Simulation summary

amorphous In-Ga-Zn oxide (In:Ga:Zn = 3:2:1), Ga atom (with a share of the trapped electrons; neighbours O at 1.90, 1.92 and 2.12 Å; nearest metal Zn at 2.34 Å; 1.74 Å from the defect) at an O vacancy (charge 0; the missing O was bonded to 1 In, 1 Ga and 2 Zn; nearest metals Ga at 1.7 Å, Zn at 2.0 Å, In at 2.4 Å, Zn at 2.5 Å and Ga at 3.2 Å) | LAK on r2SCAN geometries (remark: such values missed their lab check; a learned potential made the glass) | ⁷¹Ga quadrupolar coupling constant C_Q: 31.0 MHz | quadrupole asymmetry parameter η: 0.55
a-InGaZnO (In:Ga:Zn = 1:4:1), Ga atom (bonded to 5 O; to 4 O without the defect; 3.76 Å from the defect) at an O vacancy holding two H (charge 0; as two H on metals; the missing O was bonded to 2 Ga and 1 Zn; nearest metals Ga at 1.8 Å, Ga at 2.4 Å, Zn at 2.6 Å, Ga at 3.0 Å and Ga at 3.6 Å) | HSE06 on r2SCAN geometries (remark: such values missed their lab check; a learned potential made the glass; includes a lasting rearrangement of the glass) | ⁷¹Ga quadrupolar coupling constant C_Q: -8.5 MHz
GaN(10-10), starting from the clean surface, with 1.0 N per nm² each exchanged for 3 Br, 0.99 nm² cell | r2SCAN+rVV10 | average Bader charge, before surface modification, on surface Ga atoms that receive 1 added Br: 1.62 e | average Bader charge on surface Ga atoms with 1 added Br, after surface modification: 1.61 e | initial mean bond distance to back-bonded N neighbors, intact bonds, for surface Ga that takes up 1 added Br: 1.918 angstrom | mean bond distance from surface Ga carrying 1 added Br to its back-bonded N neighbors, intact bonds, after modification: 1.941 angstrom
Ag in Fm-3m, W migration by the vacancy mechanism, on Ag's site, paired with a vacancy of Ag | optB86b-vdW on r2SCAN geometries (remark: not checked against measurements) | 3D migration barrier: 1.28 eV | energy of the highest solute–vacancy exchange transition state above the lowest-energy solute–vacancy pair: 1.28 eV | impurity–vacancy binding energy (positive if attractive): 0.01 eV
bare monoclinic HfO2(-111), one impact of a neutral 50 eV Ar atom, incident at 30° from the normal, on a line that passes 0.55 Å from Hf 1.2 Å below the top and 1.68 Å from O 0.6 Å below the top, slab at 0 K, depths below the host's highest atom, negative above it | r2SCAN molecular dynamics (remark: one trajectory, not a mean) | kinetic energy of the substrate at t = 102.5 fs: 10.47 eV | kinetic energy of the substrate at t = 311 fs: 8.18 eV
missing W atom near the interface between an amorphous HfO₂ overlayer and monolayer WS₂, 3.1 Å into the monolayer WS2 from interface 2, at a site bonded to 6 S | HISS (remark: one site in one model; one charge is only metastable; the carrier is trapped on other atoms nearby; not converged with the cell's size; the same calculation in HSE06 missed its lab check) | trap level Et(-3/-4) measured from EV of the WS₂ monolayer: 2.50 eV
monoclinic zirconia, Nb(Zr)–V(O) pair, charge -2, spin 1/2, on the O site with 4 Zr at a mean 2.21 Å, about C1 symmetry, nucleus: Zr with 6 O at 2.11 to 2.24 Å, 3.12 Å from the atom with the most spin | r2SCAN on HSE06 geometries | Voronoi atomic spin population ρ: 0.009 electrons
O at the coincidence interface of Cu(111) with two sheets of 2H-MoS2, one solute atom per 1.04 nm², matched at 19:12 surface cells, rotated by 6.6°, MoS2 strained by -0.2% and -0.2% | RPBE+D4 (remark: the same calculation in r2SCAN missed its lab check; an idealized interface, with no sites tried inside the MoS2) | ΔW_sep per solute atom (Rice-Wang), solute on the Cu fracture surface, negative for embrittlement: -1.26 eV
bare Cu2O(111), ordered monolayer of the carboxylic acid C8H8O2 (R-COOH → RCOO* + H*, R = benzyl, H* on a surface anion), 4.84 molecules per nm², 3 per cell | r2SCAN+rVV10 on rev-vdW-DF2 geometries (remark: not checked against measurements; a non-stoichiometric surface may be more stable; not every molecule is bonded to the surface; protons moved, so the layer isn't quite the equation's product; includes a rearrangement of the surface) | SAM formation energy per molecule vs the unfunctionalized surface and gas-phase precursor (negative if exothermic): -1.82 eV
clean Mo(110), band of the C-C stretch of CH bonded to two C and Co (the lower in wavenumber of 2 such; one mode per cell) at the reacting site after the step CoCp(CO)2 → Co(C5H5)(CO)* + CO*, 1.1 nm² cell | DFT-PBEsol (remark: such values missed their lab check in r2SCAN+rVV10; the product may have lower forms) | harmonic vibrational wavenumber ν̃: 1107 cm⁻¹
gaseous Zr(OMe)4(PH3), name: tetramethoxo(phosphine)zirconium | binary-encounter-Bethe (BEB) theory on G0W0 levels//ωB97X-D3(BJ) (remark: not checked against measurements) | 70 eV total electron ionisation (EI) cross-section: 29.9 Å² | 100 eV total electron ionisation (EI) cross-section: 29.4 Å² | 200 eV total electron ionisation (EI) cross-section: 23.7 Å² | 500 eV total electron ionisation (EI) cross-section: 14.1 Å² | 1000 eV total electron ionisation (EI) cross-section: 8.59 Å²
step in which adsorbed Ni(CH₃)Cl and adsorbed H react to give adsorbed NiCl and adsorbed CH₄ on Ni(111) | optB88-vdW//rev-vdW-DF2 (remark: this method puts whole depositions too far uphill) | energy change of the surface reaction, each species adsorbed on its own: 0.16 eV
ferroelectric lithium tantalate, Bi(Ta) | DFT-HSE06 | shortest Bi–O bond length, q = 0: 2.03 angstrom | off-centre displacement of the Bi atom at charge 0: 0.04 angstrom | shortest Bi–O bond length, q = -2: 2.21 angstrom | off-centre displacement of the Bi atom at charge -2: 0.08 angstrom
gas-phase abstraction Hf(N(CH3)2)3Cp + H → Hf(CH3NCH2)(N(CH3)2)2Cp + H2 | r2SCAN-D4//ωB97X-D3(BJ) (remark: the same calculation in ωB97M-V missed its lab check on activation energies) | enthalpy of activation at 298 K (doublet pathway, from separated reactants): -24.5 kJ/mol
a-InGaZnO (In:Ga:Zn = 1:1:4), Ga atom (bonded to 4 O at 1.81 to 1.87 Å), defect-free, quenched sample 5 | HSE06 on r2SCAN geometries (remark: such values missed their lab check; a learned potential made the glass) | ⁷¹Ga quadrupolar coupling constant C_Q: 17.9 MHz
orthorhombic iridium monosilicide in #62, Gaᵢ | RPBE on r2SCAN geometries (remark: not checked against measurements; it pushes an atom of Si off its site) | heat of solution of Ga from bulk gallium: 1.94 eV
O_i in the interfacial region of Si₄O₅N₂ on Si(001), 1.4 Å into the Si from interface 1, bonded to 2 Si at charge 0 | TASK (remark: one site in one model; shallow levels aren't counted; the defect moves or rebonds away from this site) | thermodynamically stable charge state across the entire band gap of Si: 0.00 e
cubic titanium carbide in #225, In(C) | optB86b-vdW on r2SCAN geometries (remark: not checked against measurements) | dissolution energy of In with bulk In and diamond as reference states: 6.09 eV
Cl-doped wurtzite CdSe (P6₃mc) with Cl on 1.39% of the Se sites (2.4×10²⁰ cm⁻³), periodic array of neutral dopants, at the undoped r2SCAN+rVV10 lattice, no spin-orbit coupling | TASK on r2SCAN geometries (remark: the same calculation in HSE06 missed its lab check) | EF − E_VBM: 2.735 eV | absorption-edge blueshift: 0.745 eV | electron Drude effective mass: 0.277 m_0 | unscreened Drude plasma energy: 1.10 eV
vacant N site close to the coherent, pseudomorphic Al₀.₂₅Ga₀.₇₅N/GaN(0001) interface, 4.2 Å into the GaN from interface 1, the Ga face, (0001), of GaN against Al0.25Ga0.75N, total charge +2, reaction: H in the N vacancy → the vacancy + H on a nearby anion | r2SCAN + harmonic transition-state theory (remark: one path at one site in one model; the products have a lower arrangement; only H's modes are counted; no tunnelling; not checked against measurements) | KIE (kH/kD) of the reverse reaction at 125 °C: 4.0 | KIE (kH/kD) of the reverse reaction at 400 °C: 2.4
monoclinic ZrO2(010) between TiN(001) electrodes with 5.5 more O per nm², O atom (bonded to 1 B at 1.35 Å, 1 Zr at 1.97 Å and 1 Ti at 2.13 Å; bonded to the added B; 1.7 Å into the monoclinic ZrO2(010) from the electrode's outer plane) at interstitial B (1.2 Å outside the electrode's outer plane) in a stack | LAK ΔSCF on r2SCAN geometries (remark: atoms' shifts narrowly missed their lab check; one small model of the interface; includes a wider rearrangement of the stack; the oxide's binding energies are probably too high) | O 1s BE (vs. EF, calibrated to one measured line): 531.74 eV
glassy SrTiO₃, reaction Sr-O + H2 → Sr-H + H-O of one molecule with one Sr-O bond, at one 2.54 Å bond picked for a low transition state, with the attacked Sr bonded to 7 O, and the leaving O to 1 Ti and 3 Sr at angles of 100°, 104° and 146° to the bond | r2SCAN+rVV10 (remark: barely checked against measurements; a learned potential made the glass; other bonds change too; probably about 0.2 eV too low, to judge by coupled cluster on molecules; the search is unsure in glasses with a metal; reducing the cations instead may be far more favourable; includes the molecule's move from another atom, where it may react more easily; the attacked bond doesn't fully break) | activation barrier ΔE‡ referenced to the molecule's most stable precursor state at the bond: 0.24 eV
cubic La2O3 in Ia-3, Al on La's site, on the 24d site with 6 O neighbours at a mean 2.45 Å | r2SCAN with HSE06 band edges (remark: the carriers may be the host's own; r2SCAN misplaces the host's 4f levels; a charge may not be stable; the host's gap may be too narrow; the carriers probably lie mostly on the host's atoms) | trap level Et − Ev (+2/0): 1.09 eV | trap depth Ec − Et (+2/0): 3.84 eV
zinc oxide, S(O), charge 0, C3v symmetry, local vibrational mode: the highest of 2, 2-fold degenerate, in a phonon gap | PBEsol at r2SCAN's lattice (remark: its lab check passed, but had no case like this) | ω_harm: 355 cm⁻¹